DFT results

1. Co$_2$Pd$_3$ in I4/mmm: r²SCAN density 10.74 g/cm³, energy above competing phases 35 meV/atom, cohesive energy 4.34 eV/atom, states at Fermi level 0.80 per eV per atom
2. CoNi$_2$ in Cmcm: r²SCAN density 9.23 g/cm³, energy above competing phases 13 meV/atom, cohesive energy 4.68 eV/atom, states at Fermi level 0.84 per eV per atom
3. Zr6In4C3H2 in P3m1: r²SCAN density 6.79 g/cm³, cohesive energy 5.47 eV/atom, states at Fermi level 0.39 per eV per atom
4. Na$_9$Ag$_3$BiNb$_3$O$_{16}$ in R3m: r²SCAN density 5.18 g/cm³, energy above competing phases 57 meV/atom, cohesive energy 4.57 eV/atom
5. CdGaSbTe in R3m: r2SCAN+rVV10 density 5.72 g/cm³, cohesive energy 2.73 eV/atom
6. orthorhombic ThZnSe3 in Cmcm: r²SCAN density 7.47 g/cm³, energy above competing phases 102 meV/atom, cohesive energy 4.46 eV/atom
7. CsNbSe$_2$ in P$\bar{6}$m2: r2SCAN+rVV10 density 6.37 g/cm³, cohesive energy 4.38 eV/atom
8. γ-Ca2SiO4 in Pnma: r²SCAN density 2.98 g/cm³, energy above competing phases -24 meV/atom, cohesive energy 6.21 eV/atom [experiment: density 2.969 g/cm³ (olivine, X-ray cell)]
9. La$_8$Cr$_3$TiRu$_4$O$_{24}$ in P$\bar{1}$: r²SCAN density 7.14 g/cm³, energy above competing phases 47 meV/atom, cohesive energy 6.34 eV/atom, states at Fermi level 0.26 per eV per atom
10. pyrochlore neodymium zirconium oxide: r²SCAN density 6.31 g/cm³, energy above competing phases -27 meV/atom [experiment: density 6270 kg/m³]
11. MnFeIr$_2$ in Cmcm: r²SCAN density 15.22 g/cm³, energy above competing phases 63 meV/atom, cohesive energy 5.81 eV/atom, states at Fermi level 0.63 per eV per atom
12. CsLuAu$_2$Sb$_2$ in P6$_3$/mmc: r²SCAN density 8.71 g/cm³, energy above competing phases -29 meV/atom, cohesive energy 3.57 eV/atom, states at Fermi level 0.21 per eV per atom
13. Rb2CaBr2F2 in I4/mmm: r2SCAN+rVV10 density 3.81 g/cm³, cohesive energy 4.11 eV/atom
14. Ca4Al2Si2O11 in C2: r²SCAN density 3.62 g/cm³, energy above competing phases 34 meV/atom, cohesive energy 6.24 eV/atom
15. Al$_2$Te$_2$S in Cc: r2SCAN+rVV10 density 4.06 g/cm³, cohesive energy 3.82 eV/atom
16. ZnIn2GeN4 in I-42m: r2SCAN+rVV10 density 6.62 g/cm³, energy above competing phases 45 meV/atom, cohesive energy 4.01 eV/atom